Simulation summary

Q: What does transition-state theory on HSE06-D3(BJ)//r2SCAN+rVV10 (no better than guessing on published processes) give for the initial uptake of (ethylcyclopentadienyl)(pyrrolyl)ruthenium with no inhibitor on amorphous MoO<sub>3</sub> (a proxy for native Mo oxide) versus amorphous SiO<sub>2</sub> at OH coverages of 4.1 and 4.1 nm⁻² respectively (P<sub>prec</sub> = 10 Pa) (remark: r2SCAN+rVV10 missed its lab check on sticking probabilities; first steps on ideal surfaces, not a film's selectivity; one patch of a glass that a learned potential made; the limits are for a further step that takes 1 s or no time; the slab has a lower form; this approach missed its lab check on selectivity; uptake on SiO2 is rough; uptake on oxidised Mo is rough)?
A: The lower limit of log10 of the uptake rate on oxidised Mo over that on SiO2 (150 °C) is -0.2, the lower limit of log10 of the uptake rate on oxidised Mo over that on SiO2 (250 °C) is -3.3, the lower limit of log10 of the uptake rate on oxidised Mo over that on SiO2 (350 °C) is 0.1, the upper limit of log10 of the uptake rate on oxidised Mo over that on SiO2 (150 °C) is 6.1, the upper limit of log10 of the uptake rate on oxidised Mo over that on SiO2 (250 °C) is 5.1 and the upper limit of log10 of the uptake rate on oxidised Mo over that on SiO2 (350 °C) is 4.4.